Simulation summary

Within r²SCAN, Ca2BiZnO5 in #36 is found to have a lattice vibrational free energy at 50 K of 50 meV atom⁻¹, a lattice vibrational free energy at 100 K of 48 meV atom⁻¹, a lattice vibrational free energy at 200 K of 37 meV atom⁻¹, a lattice vibrational free energy at 298 K of 16 meV atom⁻¹, a lattice vibrational free energy at 600 K of -86 meV atom⁻¹ and a lattice vibrational free energy at 1000 K of -280 meV atom⁻¹. Within r²SCAN, Ca2GaAlO5 in #46 is found to have a lattice vibrational free energy at 50 K of 69 meV atom⁻¹, a lattice vibrational free energy at 100 K of 68 meV atom⁻¹, a lattice vibrational free energy at 200 K of 61 meV atom⁻¹, a lattice vibrational free energy at 298 K of 46 meV atom⁻¹, a lattice vibrational free energy at 600 K of -34 meV atom⁻¹ and a lattice vibrational free energy at 1000 K of -195 meV atom⁻¹. Within r2SCAN+rVV10, BaAg2SnSe3S in #1 is found to have a lattice vibrational free energy at 50 K of 21 meV atom⁻¹, a lattice vibrational free energy at 100 K of 13 meV atom⁻¹, a lattice vibrational free energy at 200 K of -16 meV atom⁻¹, a lattice vibrational free energy at 298 K of -56 meV atom⁻¹, a lattice vibrational free energy at 600 K of -224 meV atom⁻¹ and a lattice vibrational free energy at 1000 K of -505 meV atom⁻¹. Within r2SCAN+rVV10, ordered ZnTe0.5Se0.5 in #156 is found to have a lattice vibrational free energy at 50 K of 25 meV atom⁻¹, a lattice vibrational free energy at 100 K of 19 meV atom⁻¹, a lattice vibrational free energy at 200 K of -4 meV atom⁻¹, a lattice vibrational free energy at 298 K of -39 meV atom⁻¹, a lattice vibrational free energy at 600 K of -190 meV atom⁻¹ and a lattice vibrational free energy at 1000 K of -450 meV atom⁻¹. Within r²SCAN, ordered Sr0.5Ca0.5SnO3 in #31 is found to have a lattice vibrational free energy at 50 K of 60 meV atom⁻¹, a lattice vibrational free energy at 100 K of 59 meV atom⁻¹, a lattice vibrational free energy at 200 K of 49 meV atom⁻¹, a lattice vibrational free energy at 298 K of 31 meV atom⁻¹, a lattice vibrational free energy at 600 K of -60 meV atom⁻¹ and a lattice vibrational free energy at 1000 K of -238 meV atom⁻¹. SmBi2O4Cl in #123 was studied in r²SCAN, where its lattice vibrational free energy at 50 K equals 47 meV atom⁻¹, its lattice vibrational free energy at 100 K equals 44 meV atom⁻¹, its lattice vibrational free energy at 200 K equals 28 meV atom⁻¹, its lattice vibrational free energy at 298 K equals 4 meV atom⁻¹, its lattice vibrational free energy at 600 K equals -110 meV atom⁻¹ and its lattice vibrational free energy at 1000 K equals -319 meV atom⁻¹. Within r²SCAN, Li2UO4 in #62 is found to have a lattice vibrational free energy at 50 K of 64 meV atom⁻¹, a lattice vibrational free energy at 100 K of 62 meV atom⁻¹, a lattice vibrational free energy at 200 K of 53 meV atom⁻¹, a lattice vibrational free energy at 298 K of 36 meV atom⁻¹, a lattice vibrational free energy at 600 K of -52 meV atom⁻¹ and a lattice vibrational free energy at 1000 K of -224 meV atom⁻¹. Within r²SCAN, RhPTe in #198 is found to have a lattice vibrational free energy at 50 K of 41 meV atom⁻¹, a lattice vibrational free energy at 100 K of 39 meV atom⁻¹, a lattice vibrational free energy at 200 K of 26 meV atom⁻¹, a lattice vibrational free energy at 298 K of 3 meV atom⁻¹, a lattice vibrational free energy at 600 K of -109 meV atom⁻¹ and a lattice vibrational free energy at 1000 K of -317 meV atom⁻¹. Within r²SCAN, langasite-type Sr3Ga3TaSi2O14 is found to have a lattice vibrational free energy at 50 K of 73 meV atom⁻¹, a lattice vibrational free energy at 100 K of 72 meV atom⁻¹, a lattice vibrational free energy at 200 K of 62 meV atom⁻¹, a lattice vibrational free energy at 298 K of 45 meV atom⁻¹, a lattice vibrational free energy at 600 K of -42 meV atom⁻¹ and a lattice vibrational free energy at 1000 K of -210 meV atom⁻¹. GaAl2N3 in #9 was studied in r²SCAN, where its lattice vibrational free energy at 50 K equals 92 meV atom⁻¹, its lattice vibrational free energy at 100 K equals 92 meV atom⁻¹, its lattice vibrational free energy at 200 K equals 87 meV atom⁻¹, its lattice vibrational free energy at 298 K equals 78 meV atom⁻¹, its lattice vibrational free energy at 600 K equals 19 meV atom⁻¹ and its lattice vibrational free energy at 1000 K equals -112 meV atom⁻¹. Within r²SCAN, ZnP2 in #33 is found to have a lattice vibrational free energy at 50 K of 49 meV atom⁻¹, a lattice vibrational free energy at 100 K of 47 meV atom⁻¹, a lattice vibrational free energy at 200 K of 35 meV atom⁻¹, a lattice vibrational free energy at 298 K of 14 meV atom⁻¹, a lattice vibrational free energy at 600 K of -91 meV atom⁻¹ and a lattice vibrational free energy at 1000 K of -287 meV atom⁻¹. Within r²SCAN, La3AlO6 in #36 is found to have a lattice vibrational free energy at 50 K of 59 meV atom⁻¹, a lattice vibrational free energy at 100 K of 57 meV atom⁻¹, a lattice vibrational free energy at 200 K of 46 meV atom⁻¹, a lattice vibrational free energy at 298 K of 27 meV atom⁻¹, a lattice vibrational free energy at 600 K of -69 meV atom⁻¹ and a lattice vibrational free energy at 1000 K of -253 meV atom⁻¹. CaAlAsO in #186 was studied in r²SCAN, where its lattice vibrational free energy at 50 K equals 51 meV atom⁻¹, its lattice vibrational free energy at 100 K equals 49 meV atom⁻¹, its lattice vibrational free energy at 200 K equals 37 meV atom⁻¹, its lattice vibrational free energy at 298 K equals 16 meV atom⁻¹, its lattice vibrational free energy at 600 K equals -87 meV atom⁻¹ and its lattice vibrational free energy at 1000 K equals -281 meV atom⁻¹. Within r²SCAN, Sr2MgPtO6 in R-3 is found to have a lattice vibrational free energy at 50 K of 58 meV atom⁻¹, a lattice vibrational free energy at 100 K of 56 meV atom⁻¹, a lattice vibrational free energy at 200 K of 45 meV atom⁻¹, a lattice vibrational free energy at 298 K of 25 meV atom⁻¹, a lattice vibrational free energy at 600 K of -73 meV atom⁻¹ and a lattice vibrational free energy at 1000 K of -258 meV atom⁻¹. Within r²SCAN, ZrMnSi in #62 is found to have a lattice vibrational free energy at 50 K of 43 meV atom⁻¹, a lattice vibrational free energy at 100 K of 42 meV atom⁻¹, a lattice vibrational free energy at 200 K of 30 meV atom⁻¹, a lattice vibrational free energy at 298 K of 8 meV atom⁻¹, a lattice vibrational free energy at 600 K of -99 meV atom⁻¹ and a lattice vibrational free energy at 1000 K of -299 meV atom⁻¹. Mn2GeS4 in Pnma was studied in r²SCAN, where its lattice vibrational free energy at 50 K equals 38 meV atom⁻¹, its lattice vibrational free energy at 100 K equals 35 meV atom⁻¹, its lattice vibrational free energy at 200 K equals 19 meV atom⁻¹, its lattice vibrational free energy at 298 K equals -7 meV atom⁻¹, its lattice vibrational free energy at 600 K equals -129 meV atom⁻¹ and its lattice vibrational free energy at 1000 K equals -350 meV atom⁻¹.